First-principles data

Compound, System, Theory, Remark, Stable charge state across the InAs band gap [e]
near-interface oxygen vacancy in the Al2O3/In-terminated InAs(001) stack, "4.5 Å into the amorphous Al2O3 from interface 2, the lower cation-terminated (001) face of InAs against Al2O3, at a site bonded to 3 Al", HISS, one site in one model; shallow levels aren't counted; includes a wider rearrangement of the stack; a nearby site is lower; a lower state of another sort isn't counted; a lower structure may be missing, 2